Calculated properties

crystal	space group	system	theory	volume [Å³ per atom]
HfSi₆C₂Ge₅	R3m	-	N12	18.2
ordered Al₀.₇₅Ga₀.₂₅Te₀.₅Se₀.₂₅S₀.₂₅	Cm	-	rVV10	28.3
NiSiP	F4̄3m	-	r2SCAN+rVV10	13.5
La3Cd2Sn2	Immm	-	GGA-PBEsol	29.5
ScTi2InC	P4/mmm	-	GGA-PBEsol	15.8
Rb₅AuI₄	I4/mmm	+0.5% biaxial strain parallel to (001)	GGA-PBEsol	47.6
ordered In₀.₅Ga₀.₅As₀.₂₅Sb₀.₇₅	Pm	-	PET-OMat-S (machine-learned potential)	31.5
MgSiF₆	Fm3̄m	-	PBEsol+D3	12.5